When triclinic SnGe7Si4 (P1) is calculated with DFT-PBEsol (remark: doubtful: it relaxed to a cell whose proportions differ from the given one's by over 8%), the calculated energy band gap is 0.25 eV.
When monoclinic Cs2AcLaTeS3 (Pm) is calculated with mBJ, the calculated energy band gap is 2.69 eV.